DFT results

The point defect Al_Zn in ZnMn₂Te₄ (space group I4₁/amd) (1-in-4 replacement) was studied in DFT (r2SCAN), where its near-Fermi-level density of states (DOS, window half-width ≈ 0.4 eV) equals 0.346 states/eV per atom, its spin polarisation near the Fermi level equals 90.85 %, its total spin magnetic moment of the cell equals 32.99 μ_B and its maximum spin magnetic moment on a single atom equals 4.275 μ_B.
Within SevenNet-l3i5 (machine-learned potential), the neutral point defect V_O (site 3 of 4) in MgHfTi₂O₇ (space group C2) (33 atoms per supercell, pure elements as reference) is found to have an E_form of 5.5 eV.